The initial uptake of tetrakis(dimethylamido)molybdenum after the inhibitor aniline (100 Pa; a layer with a one-molecule gap in each cell wherever it stays) on Mo(110) (clean) vs. a-SiO₂ (4.1 OH nm⁻²) (at 10 Pa precursor) was studied in transition-state theory on r2SCAN+rVV10 (no better than guessing on published processes) (remark: this method missed its lab check on sticking probabilities; first steps on ideal surfaces, not a film's selectivity; one patch of a glass that a learned potential made; the slab has a lower form; this approach missed its lab check on selectivity; uptake on Mo(110) may be too high; uptake on SiO2 may be too high), where its log10 of the ratio of the uptake rate on Mo(110) to that on SiO₂ at 150 °C equals -0.3, its log10 of the ratio of the uptake rate on Mo(110) to that on SiO₂ at 250 °C equals -1.8 and its log10 of the ratio of the uptake rate on Mo(110) to that on SiO₂ at 350 °C equals -2.9.